Computed values

Crystal; Symmetry; Case; Theory; Remark; Result
SrBr2·6H2O; P321; -; r2SCAN+rVV10 and r2SCAN; -; "largest longitudinal e 0.01 C/m²; largest longitudinal d 0.3 pC/N; largest shear d 3.0 pC/N; size of hydrostatic d 0.0 pC/N; largest longitudinal g 6.3 mV m/N; largest thickness coupling k2 0.0 %"
sarcopside-type Mg3(PO4)2; -; T/K = 600; r²SCAN; -; "frequency below which heat is carried (50%) 86 cm-1; frequency below which heat is carried (90%) 222 cm-1"
GeAs2Te4; R-3m, no. 166; -; r2SCAN+rVV10; "has imaginary modes; without LO-TO splitting"; highest zone-center phonon frequency 197 cm⁻¹
Nb2Co2AlSb; I-42d; -; r²SCAN; -; static dielectric constant 34.4
trigonal HfMo2O8; P-31c, no. 163; -; r2SCAN+rVV10; -; "nearest neighbours (Mo–O) 1.71 Å; nearest neighbours (Hf–O) 2.06 Å"
double perovskite Ba2ScTaO6; -; positive charge carriers (holes); HSE06 + SOC; -; "Seebeck coefficient at 900 K (doping 1e+18 per cm³) 850 μV/K; Seebeck coefficient at 900 K (doping 1e+19 per cm³) 652 μV/K; Seebeck coefficient at 900 K (doping 1e+20 per cm³) 453 μV/K; Seebeck coefficient at 900 K (doping 1e+21 per cm³) 255 μV/K"
YAgS2; P3m1, no. 156; -; r²SCAN; -; "rms displacement along one axis at 0 K (Ag) 0.056 Å; rms displacement along one axis at 0 K (Y) 0.042 Å; rms displacement along one axis at 0 K (S) 0.052 Å"
LaHBr2; P63/mmc; -; r2SCAN+rVV10 and r2SCAN; -; "hole Frohlich coupling 4.03; hole polaron binding 169 meV; hole polaron mass 9.5 m_e; mean longitudinal polar phonon 39 meV"